DFT results

Task: estimate the r2SCAN result for Mg2Au2Zn (P4/mbm).
Answer: ρλ along the worst axis 10.7 ×10⁻¹⁶ Ω m²

Task: estimate the r2SCAN result for Ti2NiB2 (Cmmm).
Answer: ρλ along the worst axis 28.9 ×10⁻¹⁶ Ω m²